{"formula": "Al₂GeSe", "sg": "I-42d, no. 122", "case": "-1.6% biaxial strain parallel to (001)", "xc": "DFT-HSE06", "strain normal to the (001) plane [%]": 1.430}
{"formula": "calcium acetylide", "sg": "I4/mmm, no. 139", "case": "+3% biaxial strain parallel to (001)", "xc": "DFT-PBEsol", "strain normal to the (001) plane [%]": -0.410}
{"formula": "ordered Hf₀.₅Zr₀.₅IrCoIn", "sg": "P-4m2, no. 115", "case": "-0.8% biaxial strain parallel to (001)", "xc": "DFT-PBEsol", "strain normal to the (001) plane [%]": 1.043}
{"formula": "Nb₂MnFeIr₂Al₂", "sg": "P-4m2, no. 115", "case": "+1.5% biaxial strain parallel to (001)", "xc": "DFT-PBEsol", "strain normal to the (001) plane [%]": -1.544}